Computed values

Formula, Case, Theory, Quadrupole coupling eQVzz/h of ²⁵Mg [MHz], Net spin on the atom (in its Voronoi cell) [electrons], Net s spin on the atom (in its PAW sphere) [electrons], Net p spin on the atom (in its PAW sphere) [electrons], Net d spin on the atom (in its PAW sphere) [electrons]
MgO, "Na_Mg–N_O center, charge -1, spin 1/2, about C4v symmetry, nucleus: Mg with 5 O at 2.05 to 2.11 Å and 1 N at 2.10 Å, 2.1 Å from the atom with the most spin", HSE, 0.95, 0.051, 0.006, 0.011, 0.007